At the r²SCAN level, an O atom (bonded to 1 In, 1 Ga and 1 Zn; 2.98 Å from the defect) at an O vacancy holding one H (charge -1; as H on metal; the missing O was bonded to 2 In and 1 Zn; nearest metals Zn at 1.4 Å, Ga at 1.5 Å, In at 2.4 Å, Zn at 2.9 Å and Zn at 3.5 Å) in melt-quenched amorphous InGaZnO$_4$ (quench rate 3 K/ps) (remark: such values missed their lab check; a learned potential made the glass; metals trap two of the electrons, and in HSE06 such forms are almost never as stable as charge +1) shows a ¹⁷O QCC (C_Q) of 4.16 MHz and a η$_Q$ of 0.53. At the transition-state theory on r2SCAN+rVV10 level, the reaction O-H* + Ta(NtBu)(NMe2)3 → O-Ta(NtBu)(NMe2)2* + HNMe2 (Ta(NtBu)(NMe2)3 = (tert-butylimido)tris(dimethylamido)tantalum) on non-crystalline SiO$_2$ with 4.1 surface OH groups per square nanometer (A = 1.45 nm², P = 10 Pa) (remark: this method missed its lab check on sticking probabilities; a lower path may exist; one patch of a glass that a learned potential made; the saddle may be that of another motion; the slab has a lower form) shows a k$_B$ T² d ln k/dT for the reaction from the adsorbed state at 250 °C of 0.24 eV, a log10 of the pre-exponential factor for the reaction from the adsorbed state in s⁻¹ at 250 °C of 12.2, a log10 of the forward rate constant from the adsorbed state (s⁻¹) at 250 °C of 9.8, a log10 k$_r$ (reverse reaction, k$_r$ in s⁻¹) at 250 °C of 4.8 and a log10 of the reaction probability per surface collision at 250 °C of 0.0. According to HSE, the (S$_{\mathrm{O}}$–V$_{\mathrm{O}}$) defect complex in monoclinic hafnia (at the global minimum of its migration energy profile) (remark: a rival form or path lies close; not checked against measurements) has an Ω$_{rel}$ at q = 0 of 2.4 Å³.